Simulation summary

hybrid DFT (HSE06) predicts that the complex formed by Na in an interstitial position and substitutional Au in silicon (Si) (most stable geometry for each charge state) (remark: the spin is unsure) has a transition level above valence band (0/-1) of 0.79 eV, a pressure coefficient of the transition level's height above the valence band (0/-1) of 8 meV/GPa and a pressure coefficient of the transition level's depth below the conduction band (0/-1) of -26 meV/GPa.

HSEsol gives the complex formed by In on the Sn site and F on the O site in tetragonal rutile tin dioxide (most stable geometry for each charge state) (remark: not checked against measurements) a transition level above valence band (+1/0) of 0.16 eV, a pressure coefficient of the transition level's height above the valence band (+1/0) of -6 meV/GPa and a pressure coefficient of the transition level's depth below the conduction band (+1/0) of 59 meV/GPa.

rev-vdW-DF2 gives the Mn adatom defect in free-standing monolayer MoS2 (2H phase) (remark: such values missed their lab check) a transition level above valence band (+2/+1) of -0.27 eV, a transition level below conduction band (+2/+1) of 2.00 eV and a transition level relative to the vacuum level (+2/+1) of -6.43 eV.

hybrid DFT (HSE06) predicts that Cr on Sb's site in rhombohedral Sb2Te3 in R-3m (remark: an unsure finite-size correction; spin-orbit coupling matters here, and is left out; less sure for a partly filled d or f shell; this method missed its lab check) has a transition level above valence band (0/-1) of 0.17 eV.